First-principles data

TaSi7C8 [R3m, No. 160] / PBE / atomic volume 11.0 Å^3/atom
RuNi [P2/m, No. 10] / AM05 / atomic volume 11.9 Å^3/atom